First-principles data

a 6-atom Sn cluster on monolayer MoS2, unreacted with the surface by r²SCAN+rVV10 (remark: this method missed its lab check) -> energy of the heaped or upright form less the flat-lying form -1.23 eV
clean Ti-terminated TiN(111) surface with an adsorbed Rh_6 cluster, before reaction with the surface by RPBE (remark: the same calculation in r2SCAN+rVV10 missed its lab check; a larger cell may hold a lower, longer shape; the slab's magnetism may be an artefact) -> energy of the heaped or upright form less the flat-lying form 3.30 eV
a 3-atom Cu cluster on α-cristobalite SiO2(101) with 2.4 OSiMe3 and 2.4 OH per nm², unreacted with the surface by r²SCAN+rVV10 (remark: this method missed its lab check; may include a change of the surface itself; an atom lies within the surface; the flat form isn't level) -> energy of the heaped or upright form less the flat-lying form -0.29 eV
W(110)-supported Ir3 cluster, before reaction with the surface by r²SCAN+rVV10 (remark: this method missed its lab check) -> energy of the heaped or upright form less the flat-lying form 2.98 eV
2-atom Sb cluster adsorbed on Si(111) whose top Si atoms each carry one CH3, before reaction with the surface by GGA-PBEsol (remark: the same calculation in r2SCAN+rVV10 missed its lab check) -> energy of the heaped or upright form less the flat-lying form 0.02 eV
Rh_6 on β-Si3N4(10-10) (4.5 NH2 nm⁻² and 4.5 NH nm⁻²), before reaction with the surface by rev-vdW-DF2 (remark: the same calculation in r2SCAN+rVV10 missed its lab check; an atom lies within the surface; a lower flat form between the capping groups may have been missed) -> energy of the heaped or upright form less the flat-lying form -2.09 eV
a 2-atom Pt cluster on monolayer WSe2, unreacted with the surface by r²SCAN+rVV10 (remark: this method missed its lab check; the flat form isn't level) -> energy of the heaped or upright form less the flat-lying form 0.17 eV
supported Ru_5 cluster on a single layer of WS2, before reaction with the surface by rev-vdW-DF2 (remark: the same calculation in r2SCAN+rVV10 missed its lab check; the flat form isn't level) -> energy of the heaped or upright form less the flat-lying form -1.69 eV
palladium cluster (n = 3) on a bare alpha-phase Al2O3(0001) substrate, before reaction with the surface by r²SCAN+rVV10 (remark: this method missed its lab check; the heaped form may be barely stable, or a saddle; the flat form isn't level) -> energy of the heaped or upright form less the flat-lying form 0.57 eV